Task: estimate the optB86b-vdW result for a 4-layer stack of WS2 in AbA BcB CaC BcB stacking (sites lettered from the bottom, anions in capitals) (remark: not checked against measurements).
Answer: a (constrained to the monolayer lattice constant a$_{ML}$) 3.168 Å, interlayer binding energy E$_{b}$ per interface 25.06 meV Å⁻², change in electrostatic potential from the bottom vacuum to the top vacuum -57.9 mV and P_2D (out of plane, positive upward) -0.513 pC/m

Q: What does DFT (LDA) give for a vdW stack of 5 WSe$_{2}$ monolayers ordered AbA/BcB/AbA/BcB/AbA from the bottom up (site letters run upward through the stack, cations lowercase and anions uppercase) (remark: not checked against measurements)?
A: The a (constrained to the monolayer lattice constant a$_{ML}$) is 3.252 Å, the change in electrostatic potential from the bottom vacuum to the top vacuum is 0.0 mV and the P_2D (out of plane, positive upward) is 0.000 pC/m.

Task: estimate the DFT (LDA) result for a 5-layer stack of MoS2 in AbA BcB CaC AcA CaC stacking (site letters run upward through the stack, cations lowercase and anions uppercase) (remark: not checked against measurements).
Answer: a (constrained to the monolayer lattice constant a$_{ML}$) 3.120 Å, change in electrostatic potential from the bottom vacuum to the top vacuum -167.3 mV and P_2D (out of plane, positive upward) -1.481 pC/m

Task: estimate the rev-vdW-DF2 result for a 5-layer stack of BN in Ab Bc Ca Bc Cb stacking (sites lettered from the bottom, anions in capitals) (remark: not checked against measurements).
Answer: a (constrained to the monolayer lattice constant a$_{ML}$) 2.509 Å, interlayer binding energy E$_{b}$ per interface 21.28 meV Å⁻², change in electrostatic potential from the bottom vacuum to the top vacuum 137.0 mV and P_2D (out of plane, positive upward) 1.213 pC/m

Task: estimate the r2SCAN+rVV10 result for 1L-WS$_{2}$ on 2L-MoS$_{2}$ (AbA CaC AbA stacking) (atomic planes listed from the bottom, A/B/C for anions, layers strained to share one in-plane unit cell) (remark: not checked against measurements).
Answer: lattice constant a 3.172 Å, biaxial strain in the MoS$_{2}$ layer 0.02 %, biaxial strain in the WS$_{2}$ layer -0.04 %, interlayer binding energy E$_{b}$ per interface 21.93 meV Å⁻², change in electrostatic potential from the bottom vacuum to the top vacuum 33.0 mV and P_2D (out of plane, positive upward) 0.292 pC/m